First-principles data

Within optB88-vdW//rev-vdW-DF2, CH2CHCHCH2 adsorbed on the Ir (100) facet (remark: the same calculation in rev-vdW-DF2 missed its lab check on binding energies) is found to have a harmonic free energy of adsorption at 10 Pa and 200 °C of -1.53 eV, a harmonic free energy of adsorption at 10 Pa and 300 °C of -1.25 eV and a harmonic free energy of adsorption at 10 Pa and 400 °C of -0.96 eV.

Within binary-encounter-Bethe (BEB) theory on G0W0 levels//ωB97X-D3(BJ), gaseous BiBr3 (name: bismuth tribromide) (remark: not checked against measurements) is found to have a total electron-impact ionization cross section at 12 eV of 1.21 Å², a total electron-impact ionization cross section at 15 eV of 4.65 Å², a total electron-impact ionization cross section at 20 eV of 9.28 Å², a total electron-impact ionization cross section at 30 eV of 14.6 Å², a total electron-impact ionization cross section at 50 eV of 17.8 Å² and a total electron-impact ionization cross section at 70 eV of 17.6 Å².

the reaction AlCpI2* → AlCpI* + I* on Al/Cu-terminated θ-CuAl2(101) was studied in harmonic transition-state theory on r2SCAN+rVV10//rev-vdW-DF2 (remark: the same calculation in rev-vdW-DF2 missed its lab check on barriers; a lower minimum than the products' lies just after the saddle), where its 300 °C reverse rate constant per site at unit coverages, log10(k/s⁻¹) equals 11.9.

Within RPBE//r2SCAN+rVV10, the reaction 1/2 O2(g) → O(surface) on initially clean ZrN(100) after adsorption of 14.3 O atoms per nm² (0.84 nm² cell) (remark: not checked against measurements; a rebuilt layer, which a real surface needn't reach; the slab may be too thin) is found to have an average reaction energy from zero to this coverage of -3.23 eV and an average ΔE of reaction over the coverage range from 9.5 per nm² to the present coverage of -2.53 eV.

Within PBEsol on HSE06 geometries, the Ti-Zr pair (Ti_Hf–Zr_Hf) in baddeleyite-type hafnium oxide (charge -1, spin 1/2, about C1 symmetry, nucleus: Ti with 7 O at 2.03 to 2.32 Å, part of the defect and with the most spin) (remark: transition-metal guests' couplings missed their lab check; the orbital term is left out, and may be large) is found to have a ⁴⁷Ti anisotropic hyperfine coupling b (A∥ = a + 2b) of 14.9 MHz.

Within r2SCAN, Ge in solid solution in niobium carbide (No. 225) (rich limits set by the pure elements or spontaneous vacancies, ignoring other compounds) (remark: this method missed its lab check; this route is in doubt) is found to have an equilibrium activation energy Q for diffusion via Nb vacancies in the Nb-rich limit, measured from its lowest-energy site of 7.10 eV, an equilibrium E_a for C-vacancy-assisted diffusion from the ground-state site, Nb-rich of 3.49 eV, an equilibrium E_a for Nb-vacancy-assisted diffusion from the ground-state site, C-rich of 7.03 eV and an equilibrium activation energy Q for diffusion via C vacancies in the C-rich limit, measured from its lowest-energy site of 3.67 eV.

Within PBEsol, the band of the symmetric N-H stretch of NH2 bonded to Si (one mode per cell) at the reacting site after the step N-H* + HfBr4 → N-HfBr3* + HBr on β-Si3N4(0001) covered with NH2 (6.0 nm⁻²) and NH (6.0 nm⁻²) (1.5 nm² cell) (remark: not checked against measurements; the product may have lower forms) is found to have an IR intensity per cell with the field normal to the surface of 3.9 km/mol.

The Zr-Cu pair (Zr_Si–Cu_i) in alpha-quartz silica (charge +2, spin 1/2, about C1 symmetry, nucleus: O with 1 Si at 1.65 Å, 1 Zr at 2.03 Å and 1 Cu at 2.05 Å, 2.05 Å from the atom with the most spin) was studied in HSE06, where its smallest-magnitude principal value of the ¹⁷O hyperfine tensor equals -25.8 MHz, its ¹⁷O principal hyperfine coupling constant (middle by magnitude) equals -25.9 MHz, its ¹⁷O principal hyperfine coupling constant (largest in magnitude) equals -59.5 MHz and its core-polarization contribution to the ¹⁷O isotropic hyperfine coupling constant equals 8.38 MHz.

the aqueous cleavage of the Ti-N bond of Ti(NH2)3-NHTi(NH2)3 (a cluster model of a nitrogen-rich nitride of Ti) by HO2⁻ (keeping its O-O bond) (3 further explicit waters, etchant at 1 mol/L, an alternative to the lowest path found, a path on which the metal first binds the new group) was studied in r2SCAN-D4/SMD//B3LYP-D4 (remark: this method missed its lab check; the metal has fewer neighbors than in many solids, so may react far more easily than its film; the metal may hold too few waters; ωB97M-V's barriers on metals are below measured ones; forms with a further bridge, which can be much lower, were left out), where its free energy of activation ΔG_act (25 °C, max. rise from reactants or any prior minimum) equals 38.4 kJ mol⁻¹.

polar orthorhombic (Pca21) HfO2 with N on 3.12% of the anion sites and compensating vacancies on 1.56% of the O sites ((111) film at +2% biaxial strain, Hf32O61N2 cell, uniform polarization reversal with oxygen crossing the cation planes, through Pbcm) was studied in HSE06 on r2SCAN+rVV10 geometries, where its computed E_gap (at the transition state) equals 4.60 eV.

a shorted capacitor of polar (Pca21) HfO2 (001) between W(110) electrodes (8 cation planes thick, bcc W strained to fit the film, abrupt single-domain model, polarization counted from cubic fluorite, with 1/2 O removed and 1/2 N added for each outermost cation at its top interface, polarized toward the top interface) was studied in HSE06 band edges on the r2SCAN+rVV10 line-up (remark: this method missed its lab check), where its electron Schottky barrier height with polarization pointing away from the interface equals 2.15 eV, its electron barrier Φ_e at the interface with positive bound polarization charge equals 1.81 eV, its depth of the valence-band maximum below the electrode Fermi level (P away from the interface) equals 3.98 eV and its E_F − E_V at the interface that the polarisation points towards equals 4.32 eV.

Within DD-r2SCAN, the Al-N pair (Al_Si–N_Si) in diamond cubic silicon (No. 227) (net spin 0 μB at charge 0 and 1 μB at charge -1) (remark: such values missed their lab check) is found to have a luminescence band width at 0 K for capture of a hole by the defect with charge -1 of 0.10 eV.

Within r2SCAN with HSE06 band edges, Ga-site Pt in Ga3AlP4 (No. 215) (an ordered alloy) (remark: spin-orbit coupling matters here, and is left out; less sure for a partly filled d or f shell; a charge may not be stable) is found to have a charge-state transition level (2+/+) referenced to the VBM of 0.05 eV, a charge-state transition level (2+/+) under the CBM of 2.24 eV, a charge-state transition level (2-/3-) referenced to the VBM of 2.24 eV and a charge-state transition level (2-/3-) under the CBM of 0.05 eV.

the clean m-WO3(001) surface with an adsorbed Mo_6 cluster (lowest flat-lying form) was studied in r2SCAN+rVV10 (remark: may include a change of the surface itself; an atom lies within the surface; the flat form isn't level), where its shortest Mo-Mo distance in the cluster equals 2.29 Å, its shortest adsorbate–O(surface) distance equals 1.99 Å, its q_B(cluster) equals 4.10 e, its cluster net spin magnetic moment from Hirshfeld analysis equals 1.0 μB and its adhesion energy of the cluster to the support, without cluster relaxation energy (positive = attractive) equals 12.68 eV.

the reaction Ni(acac)* + H* → Ni* + Hacac* on Ni/Si-terminated NiSi(010) (axes b < a < c) (Hacac: acetylacetone (enol), acac: acetylacetonate) was studied in RPBE//rev-vdW-DF2 (remark: the saddle is only one stage's, and another may be higher; DFT didn't follow the whole path), where its activation barrier from reactants adsorbed at infinite separation equals 0.96 eV.

Within BEEF-vdW on rev-vdW-DF2 geometries, an ordered monolayer of the carboxylic acid C5H10O2 (R-COOH → RCOO* + ½ H2, R = butyl) on pristine Ru(10-10) (3.49 molecules per nm², 2 per cell) (remark: this kind of calculation missed its lab check; such changes were mostly too negative) is found to have a coating-induced work function change of -1.11 eV.

one additional Rh atom in an amorphous SiO2 network carrying one OH group per six Si atoms (charge +3, Fermi level at mid-gap, mean over cells' lowest sites) was studied in HSE06 on r2SCAN geometries (remark: not checked against measurements; the glass is a bond-switching model), where its solution energy (atomic Rh reference) equals 4.08 eV.

Within HSE06 on r2SCAN geometries, a Ga atom (bonded to 5 O; 2.44 Å from the defect) at an O vacancy holding one H (charge +1; as H on metal; the missing O was bonded to 2 Ga; nearest metals Ga at 1.8 Å, Ga at 2.4 Å, Zn at 2.7 Å, Ga at 2.9 Å and Zn at 3.0 Å) in In-Ga-Zn oxide (amorphous, 1:4:1 metal atomic ratio) (remark: such values missed their lab check; a learned potential made the glass) is found to have a C_Q(⁷¹Ga) of 30.3 MHz.

Within r2SCAN, Ti in solid solution in Mo3Al (No. 223) (rich limits set by the pure elements or spontaneous vacancies, ignoring other compounds) (remark: this method missed its lab check; this route is in doubt) is found to have an equilibrium activation energy Q for diffusion via Mo vacancies in the Mo-rich limit, measured from its lowest-energy site of 6.81 eV and an equilibrium E_a for Mo-vacancy-assisted diffusion from the ground-state site, Al-rich of 6.46 eV.

Within HSE06, S-site Ge in sphalerite (zinc sulfide) (remark: this charge state isn't settled) is found to have a nearest-neighbour distance d_NN of Ge (neighbour: Zn), charge -1 of 2.32 Å, an off-centre displacement of the Ge atom at charge -1 of 0.11 Å, a nearest-neighbour distance d_NN of Ge (neighbour: Zn), charge -2 of 2.30 Å and an off-centre displacement of the Ge atom at charge -2 of 0.05 Å.

Within r2SCAN-D4/SMD//B3LYP-D4, the Zr(OH)3-NHZr(OH)3 + HF reaction in water (Zr–N cleavage, cluster model of an oxidized Zr nitride surface) (3 further explicit waters, etchant at 1 mol/L, a path on which the metal first binds the new group) (remark: this method missed its lab check; the change with temperature is unreliable; the metal has fewer neighbors than in many solids, so may react far more easily than its film; the metal may hold too few waters; ωB97M-V's barriers on metals are below measured ones; forms with a further bridge, which can be much lower, were left out) is found to have a log₁₀(k_TST/s⁻¹) per bond (80 °C, [etchant] = 1 M) of 5.4.

Within RPBE on r2SCAN+rVV10 geometries, a short-circuited TiN(111)/Hf0.5Zr0.5O2(001)/TiN(111) capacitor with a polar Pca2_1 film and Ti-terminated electrodes (8 cation planes thick, ordered alloy, rock-salt TiN strained to fit the film, abrupt single-domain model, polarization counted from cubic fluorite, with 1/2 H added for each outermost cation at its top interface) (remark: not checked against measurements; such voltages were far off in lab checks, mostly with the wrong sign) is found to have a built-in potential at zero displacement field (top minus bottom electron barrier) of 0.51 V.

In at the coincidence interface of Mo(110) with Ti-terminated TiN(111) (one solute atom per 0.98 nm², matched at 14:13 surface cells, rotated by 0.8°, TiN strained by 0.2% and -2.7%) was studied in RPBE (remark: the same calculation in r2SCAN missed its lab check; an idealized interface, with no sites tried inside the TiN), where its effect of solute on work of separation, per solute atom, Rice-Wang (positive = cohesion-enhancing, negative = embrittling), Mo-side fracture surface carrying the solute equals -1.58 eV.

Within r2SCAN on HSE06 geometries, Mn on Zr's site in monoclinic ZrO2 (P21/c) (charge -2, spin 5/2, about C1 symmetry, nucleus: O with 3 Zr at 2.10 to 2.21 Å and 1 Mn at 2.33 Å, 2.33 Å from the atom with the most spin) is found to have a C_Q(¹⁷O) of 0.46 MHz and a net unpaired spin inside the atomic Voronoi polyhedron of 0.040 electrons.

Within HSE06 on r2SCAN geometries, a Zn atom (bonded to 4 O; 3.95 Å from the defect) at interstitial H (charge -1; as a hydroxyl; nearest metals Zn at 2.5 Å, Zn at 2.6 Å, Zn at 2.7 Å, Zn at 2.8 Å and Zn at 2.9 Å) in amorphous Ga-Zn oxide (Ga:Zn = 1:5) (remark: such values missed their lab check; a learned potential made the glass; metals trap two of the electrons, and in HSE06 such forms are almost never as stable as charge +1; includes a lasting rearrangement of the glass) is found to have a nuclear quadrupole coupling constant C_Q of ⁶⁷Zn of 14.1 MHz.

Within ωB97M-V//ωB97X-D3(BJ), the gas-phase abstraction Ru(acac)2(CO)2 + OH → Ru(CH3C(O)CHC(CH2)O)(acac)(CO)2 + H2O (acac: acetylacetonate) is found to have a quantum tunnelling correction factor at 100 °C from the Eckart model for the highest transition state of 1, a quantum tunnelling correction factor at 200 °C from the Eckart model for the highest transition state of 1, a quantum tunnelling correction factor at 300 °C from the Eckart model for the highest transition state of 1 and a quantum tunnelling correction factor at 400 °C from the Eckart model for the highest transition state of 1.

Within r2SCAN, a Zn atom (bonded to 4 O; 3.05 Å from the defect) at an O vacancy (charge +2; the missing O was bonded to 1 Ga and 2 Zn; nearest metals Zn at 2.1 Å, Zn at 2.3 Å, Ga at 2.9 Å, Zn at 3.1 Å and Zn at 3.2 Å) in In-Ga-Zn oxide (amorphous, 1:1:4 metal atomic ratio) (remark: not checked against measurements; a learned potential made the glass; without the cell's charged background, about 0.2 eV higher per unit of positive charge; with the core hole its sign may differ) is found to have an initial-state contribution to the Zn 1s binding energy shift from the average over Zn atoms in the defect-free film of 0.12 eV and an initial-state chemical shift of the Zn 1s XPS binding energy from the same atom's defect-free value of -0.07 eV.

the Rh(111)/Pca2_1-Hf0.5Zr0.5O2(111)/Rh(111) junction in short circuit (6 cation planes thick, ordered alloy, fcc Rh strained to fit the film, abrupt single-domain model, polarization counted from cubic fluorite, with 1/2 H added for each outermost cation at its top interface, polarized away from the top interface, at the interface that the polarization points toward) was studied in r2SCAN+rVV10 (remark: not checked against measurements), where its areal density of Hf(film)–Rh(electrode) contacts equals 13.3 per nm², its length of the shortest contact between hafnium in the film and rhodium in the electrode equals 2.90 Å and its avg. contact length, film Hf to electrode Rh equals 3.25 Å.

Within rev-vdW-DF2, an interstitial S atom beneath the TaSi2(10-12) surface with Si termination (1.0 S atoms/nm², most stable site up to 2.15 Å deep) (remark: a host atom moved far off its site; metastable, as a structure with a displaced host atom lies over 1 eV lower) is found to have a maximum host-atom displacement of 1.25 Å and a host strain energy E_strain of 4.44 eV.

CH4 adsorbate on tetragonal WSi2(112) (Si termination) precovered with CH3 at 4.8 nm⁻² (1.24 nm² cell) was studied in rev-vdW-DF2, where its q_ads (Bader) equals -0.01 e, its adsorption-induced work function change equals -0.03 eV and its highest-frequency harmonic mode of the adsorbate equals 3057 cm^-1.

An ordered monolayer of the thiol C12H26S (R-SH → RS* + H*, R = dodecyl, H* on a surface anion) on bare tetragonal SrTiO3(001), TiO2-ended (4.95 molecules per nm², 3 per cell) was studied in BEEF-vdW on rev-vdW-DF2 geometries (remark: this kind of calculation missed its lab check; such changes were mostly too negative; protons moved, so the layer isn't quite the equation's product), where its ΔΦ (vacuum level shift, no band bending) equals -0.32 eV.

Within HSE06, one Ni adatom on unsupported puckered single-layer SnSe is found to have an upper end of the range of stable charges of 1 e and a q_min (stable charge states) of -1 e.